When the reaction MoOCl4* → MoOCl3* + Cl* on Mo(110) precovered with 5.3 O per nm² (1.12 nm² cell) is calculated with rev-vdW-DF2 (remark: this method missed its lab check on clean surfaces' barriers; the layer rearranges into a higher form than its reference, and a lower one may exist), the ETS relative to the gas-phase reactant is -4.95 eV.